First-principles data

At the GGA-PBE level, Al2GaN3 [#8] (+1.2% equibiaxial strain in (001)) shows a longest distance from Ga to its first shell of neighbours of 1.992 Å and a strain normal to the (001) plane of -0.830 %. At the GGA-PBEsol level, GaIn3PAs3 [#25] shows a longest distance from Ga to its first shell of neighbours of 2.491 Å. According to GGA-PBEsol, In2Ga5As2Sb5 [Cm] (+1% biaxial strain in the (100) plane) has a longest distance from Ga to its first shell of neighbours of 2.686 Å and a strain normal to the (100) plane of -0.646 %. According to r²SCAN, InGa2AlSb4 [Pmm2] (-0.8% biaxial strain in the (001) plane) has a longest distance from Ga to its first shell of neighbours of 2.669 Å and a strain normal to the (001) plane of 0.739 %. According to r²SCAN, ordered In0.5Ga0.5Te [#23] (at 1 GPa) has a longest distance from Ga to its first shell of neighbours of 3.598 Å and a change in volume of -3.697 %. At the GGA-PBEsol level, ordered In0.75Ga0.25As [#25] (+2% equibiaxial strain in (001)) shows a longest distance from Ga to its first shell of neighbours of 2.529 Å and a strain normal to the (001) plane of -2.304 %. At the GGA-PBEsol level, Ga4SbP3As2 [#8] (+2% equibiaxial strain in (001)) shows a longest distance from Ga to its first shell of neighbours of 2.490 Å and a strain normal to the (001) plane of -1.915 %. At the PBE+D3(BJ) level, Ga3TeSe2 [#8] (-3.6% equibiaxial strain in (001)) shows a longest distance from Ga to its first shell of neighbours of 2.666 Å and a strain normal to the (001) plane of 1.451 %.